| compound | system | functional | remark | initial-state contribution to the N 1s core-level shift relative to N bonded to 2 H and N in gas-phase N<sub>2</sub>H<sub>4</sub> (work function of the adsorbate-free surface added) [eV] |
|---|---|---|---|---|
| TiN(111) covered by 2/3 ML O + 1/3 ML OH, both on the N sites that continue the bulk lattice | N atom (in H5N2, which has no bond to the surface; bonded to 3 H and N; donating 2 H bonds to O) of reacted N2H4 (turned into H5N2 (with H from the slab, with no bond to the surface)), θ = 1.08 nm⁻² | r²SCAN ΔSCF on r²SCAN+rVV10 geometries | not checked against measurements; an idealized termination; other products may be lower | 3.19 |